Calculated properties

PBEsol predicts that the Al_Si defect in Cs2CoSiO4 in Cmc21, no. 36 (1 in every 4 substituted) has a net spin moment of the cell of 13 μB and a largest spin moment on one atom of 2.479 μB.
r2SCAN+rVV10 predicts that the Zn_Si defect in eulytine (Bi4Si3O12) (1 in every 6 substituted) has a net spin moment of the cell of 2 μB and a largest spin moment on one atom of 0.155 μB.
PBEsol predicts that the Al_Ta defect in Ta2O5 in Pmmn, no. 59 (Al doping level: 6.25%) (remark: doubtful: the moment doesn't fit the electron count, so bands are partly filled on this k-mesh) has a net spin moment of the cell of 1.703 μB and a largest spin moment on one atom of 0.776 μB.
r2SCAN+rVV10 predicts that the Cr_Re defect in Cs3ReO4 in Imm2, no. 44 (1 in every 4 substituted) has a net spin moment of the cell of 1 μB and a largest spin moment on one atom of 0.797 μB.